First-principles data

rSCAN run on rhombohedral AlGaScInO6 (R3) (remark: doubtful) finished: directionally averaged hole effective mass (harmonic mean) = 2.140 m_e
PBEsol run on monoclinic ScLi2AsS4 (C2/m) finished: directionally averaged hole effective mass (harmonic mean) = 0.730 m_e